DFT results

| compound | symmetry | method | result |
|---|---|---|---|
| F4O2Rb2Re | #36 | r2SCAN shifted to the HSE06 gap | refractive index at long wavelengths 1.67; electronic permittivity 2.79; refractive index at 589 nm 1.73; birefringence at long wavelengths 0.239; birefringence at 589 nm 0.345; onset of direct absorption at 1 per μm 2.37 eV |
| KCu2IBr2 | P21/m | r2SCAN+rVV10 | electron mass (at 9° from a) 0.32 m_e; electron mass (at 9° from the normal to the ab plane) 0.41 m_e; electron mass (along b) 0.42 m_e |
| IrRhRuW | #47 | r²SCAN | reflectance (450 nm) 66 %; reflectance (550 nm) 67 %; reflectance (633 nm) 69 %; reflectance (650 nm) 69 % |
| double perovskite CrFeLa2O6 | #14 | r2SCAN+U | elastic constant (C44) 98.1 GPa; elastic constant (C55) 95.7 GPa; elastic constant (C66) 88.1 GPa; elastic constant (C15) 3.2 GPa; elastic constant (C25) 1.7 GPa; elastic constant (C35) -4.2 GPa |